DFT results

We ran DSH on CO2 (P42/mnm) (at 2 GPa) and found that its computed band gap E$_{g}$ is 11.77 eV.